PBEsol gives ordered CeMnSi0.25Ge0.75 (space group I4mm) (at 20 gigapascals) an atomic volume of 15.9 Å³ per atom.
LDA predicts that Y3PS2 (space group Immm) has an atomic volume of 20.3 Å³ per atom.
r2SCAN+rVV10 predicts that MgWRh2 (space group Cmmm) has a density of states within about 0.4 eV of the Fermi energy of 0.567 states/eV per atom.
r2SCAN predicts that ordered Hf0.25Zr0.75Ag2 (space group Immm) (remark: without LO-TO splitting) has a highest Γ-point phonon frequency of 196 cm⁻¹.
r2SCAN predicts that ZnLiRbO2 (space group P3m1) has a theoretical band gap of 2.33 eV.
vdW-DF3-opt1 gives CuRb4KO2Se (space group P4/mmm) a conduction-band effective mass of 0.53 m₀.
PBEsol predicts that MnPd5 (space group Cmmm) has a density of states within about 0.2 eV of the Fermi energy of 1.159 states/eV per atom, a spin polarization near the Fermi level of 15.07 %, a Hill-averaged shear modulus GH of 66.41 GPa, a Hill-averaged Young's modulus of 178.2 GPa, a maximum spin magnetic moment on a single atom of 3.908 μB and a Poisson's ratio (Voigt–Reuss–Hill average) of 0.342.
PBEsol gives Na2ThSb2 (space group P-3m1) a heat of formation of -0.59 eV atom⁻¹.